We ran LC-ωPBE-D3(BJ)/SMD//B3LYP-D4 on the Si–N bond-breaking reaction between H₂F₃⁻ and a cluster mimicking silicon nitride (Si(NH₂)₃-NHSiH₃) under aqueous conditions (3 extra explicit H2O, [etchant] = 1 M, associative pathway) (remark: this method missed its lab check) and found that its Gibbs energy of the reactant complex relative to the separated reactants (25 °C) is -4.8 kJ/mol, its Gibbs energy of the first transition state relative to the separated reactants (Si-F forms, 25 °C) is 17.9 kJ/mol, its Gibbs energy of the first intermediate relative to the separated reactants (adduct, 25 °C) is -43.3 kJ/mol, its Gibbs energy of the second transition state relative to the separated reactants (2 H transfers, 25 °C) is -6.3 kJ/mol, its Gibbs energy of the second intermediate relative to the separated reactants (adduct, 25 °C) is -32.7 kJ/mol and its Gibbs energy of the third transition state relative to the separated reactants (Si-N breaks, 25 °C) is -4.1 kJ/mol.
We ran ωB97M-V/SMD//B3LYP-D4 on the aqueous cleavage of the In-O bond of In(OH)2(H2O)-OZn(OH)(H2O)2 (a cluster model of an oxide of In, Ga, Zn or Sn, such as IGZO or ITO) by oxalic acid (pathway with the entering group first bound to the metal, at 1 M etchant with 3 more explicit waters) (remark: this method missed its lab check; includes the metal's uptake of water; the metal may hold too few waters; forms with a further bridge, which can be much lower, were left out) and found that its Gibbs energy of the reactant complex relative to the separated reactants (25 °C) is -73.7 kJ/mol, its Gibbs energy of the first transition state relative to the separated reactants (In-O forms, 25 °C) is -58.2 kJ/mol, its Gibbs energy of the first intermediate relative to the separated reactants (with the bond whole and a new group other than water on the metal, 25 °C) is -88.0 kJ/mol, its Gibbs energy of the second transition state relative to the separated reactants (In-O forms, 25 °C) is -54.8 kJ/mol, its Gibbs energy of the second intermediate relative to the separated reactants (with the bond whole and a new group other than water on the metal, 25 °C) is -101.4 kJ/mol and its Gibbs energy of the third transition state relative to the separated reactants (In-O breaks, 25 °C) is -57.8 kJ/mol.
We ran r2SCAN-D4/SMD//B3LYP-D4 on the aqueous cleavage of the Si-Si bond of SiH(OSiH3)2-SiH3 (a cluster model of silicon's native oxide) by HF (3 further explicit waters, etchant at 1 mol/L, associative path) (remark: this method missed its lab check) and found that its Gibbs energy of the reactant complex relative to the separated reactants (25 °C) is 34.4 kJ/mol, its Gibbs energy of the first transition state relative to the separated reactants (Si-F forms and 2 H transfers, 25 °C) is 42.1 kJ/mol, its Gibbs energy of the first intermediate relative to the separated reactants (adduct, 25 °C) is 43.4 kJ/mol, its Gibbs energy of the second transition state relative to the separated reactants (Si-Si breaks, 25 °C) is 83.9 kJ/mol, its Gibbs energy of the second intermediate relative to the separated reactants (with the bond broken and a new group on the center, 25 °C) is 62.7 kJ/mol and its Gibbs energy of the product complex relative to the separated reactants (25 °C) is -93.5 kJ/mol.
When the aqueous cleavage of the Al-O bond of [Al(OH)3-OSi(OH)3]⁻ (a cluster model of a silicate of Al) by HF (3 further explicit waters, etchant at 1 mol/L, a path on which the metal first binds the new group) is calculated with r2SCAN-D4/SMD//B3LYP-D4 (remark: this method missed its lab check; includes the metal's uptake of water; the metal may hold too few waters; forms with a further bridge, which can be much lower, were left out), the Gibbs energy of the reactant complex relative to the separated reactants (25 °C) is -16.4 kJ/mol, the Gibbs energy of the first transition state relative to the separated reactants (Al-F forms, 25 °C) is 17.9 kJ/mol, the Gibbs energy of the first intermediate relative to the separated reactants (with the bond whole and a new group other than water on the metal, 25 °C) is -46.6 kJ/mol, the Gibbs energy of the second transition state relative to the separated reactants (2 H transfers, 25 °C) is 8.2 kJ/mol, the Gibbs energy of the second intermediate relative to the separated reactants (with the bond whole and a new group other than water on the metal, 25 °C) is -7.2 kJ/mol and the Gibbs energy of the product complex relative to the separated reactants (25 °C) is -27.1 kJ/mol.
We ran DLPNO-CCSD(T)/CBS//B3LYP-D4 plus ωB97M-V/SMD solvation on the aqueous cleavage of the Si-Si bond of Si(SiH3)F2-SiH3 (a cluster model of silicon) by HF with H3O⁺ (3 further explicit waters, etchant at 1 mol/L, its parts already together, associative path) (remark: this method missed its lab check) and found that its Gibbs energy of the reactant complex relative to the separated reactants (25 °C) is 33.4 kJ/mol, its Gibbs energy of the first transition state relative to the separated reactants (Si-F forms and H transfer, 25 °C) is 52.9 kJ/mol, its Gibbs energy of the intermediate relative to the separated reactants (adduct, 25 °C) is 50.8 kJ/mol, its Gibbs energy of the second transition state relative to the separated reactants (Si-Si breaks and H transfer, 25 °C) is 119.3 kJ/mol and its Gibbs energy of the product complex relative to the separated reactants (25 °C) is -98.8 kJ/mol.
When HF₂⁻ attack on the germanium model cluster Ge(GeH₃)F₂-H in water with cleavage of the Ge–H bond (3 extra explicit H2O, [etchant] = 1 M, associative pathway) is calculated with ωB97M-V/SMD//B3LYP-D4 (remark: this method missed its lab check), the Gibbs energy of the reactant complex relative to the separated reactants (25 °C) is 19.5 kJ/mol, the Gibbs energy of the first intermediate relative to the separated reactants (adduct, 25 °C) is 10.4 kJ/mol, the Gibbs energy of the second intermediate relative to the separated reactants (adduct, 25 °C) is 62.1 kJ/mol, the Gibbs energy of the third transition state relative to the separated reactants (Ge-H breaks and H transfer, 25 °C) is 108.4 kJ/mol and the Gibbs energy of the product complex relative to the separated reactants (25 °C) is -33.0 kJ/mol.
We ran r2SCAN-D4/SMD//B3LYP-D4 on the aqueous cleavage of the Si-Si bond of Si(OH)-Si under the dimer of a nine-atom cage cut from Si(100) and capped with H (a cluster model of silicon) by F⁻ (3 extra explicit H2O, [etchant] = 1 M, associative pathway) (remark: this method missed its lab check) and found that its Gibbs energy of the reactant complex relative to the separated reactants (25 °C) is 11.4 kJ/mol, its Gibbs energy of the first transition state relative to the separated reactants (Si-F forms, 25 °C) is 33.8 kJ/mol, its Gibbs energy of the first intermediate relative to the separated reactants (adduct, 25 °C) is 24.5 kJ/mol, its Gibbs energy of the second transition state relative to the separated reactants (Si-Si breaks, 25 °C) is 52.8 kJ/mol, its Gibbs energy of the second intermediate relative to the separated reactants (with the bond broken and a new group on the center, 25 °C) is 44.0 kJ/mol and its Gibbs energy of the third transition state relative to the separated reactants (H transfer, 25 °C) is 37.4 kJ/mol.
We ran LC-ωPBE-D3(BJ)/SMD//B3LYP-D4 on the aqueous reaction Si(OH)₂NH(SiH₂NH)₃ (ring cluster model of silicon nitride) + OH⁻ with Si–N cleavage at Si(OH)₂-NH (3 extra explicit H2O, [etchant] = 1 M, associative pathway) (remark: this method missed its lab check) and found that its Gibbs energy of the reactant complex relative to the separated reactants (25 °C) is -4.8 kJ/mol, its Gibbs energy of the first transition state relative to the separated reactants (Si-O forms and H transfer, 25 °C) is 51.6 kJ/mol, its Gibbs energy of the first intermediate relative to the separated reactants (adduct, 25 °C) is 10.2 kJ/mol, its Gibbs energy of the second intermediate relative to the separated reactants (adduct, 25 °C) is 61.4 kJ/mol and its Gibbs energy of the product complex relative to the separated reactants (25 °C) is -22.0 kJ/mol.